[DFT-PBE] Hf₃CN₂ [No. 139]: atomic volume = 12.0 Å³ per atom
[DFT-PBE] HfZrTi2Si4Ge4 [P2]: atomic volume = 16.4 Å³ per atom